DFT results

BNi3O5 (space group Pbam) was studied in r2SCAN+U, where its ΔH_f equals -1.61 eV per atom. Within r2SCAN+rVV10, NaSnS2 (space group R-3m) is found to have a ΔH_f of -0.83 eV per atom. Within r2SCAN meta-GGA, BaIn2Sb4 (space group Pnma) is found to have a ΔH_f of -0.51 eV per atom. Fe9Lu2Tm (space group R-3m) was studied in r2SCAN meta-GGA, where its ΔH_f equals -0.05 eV per atom.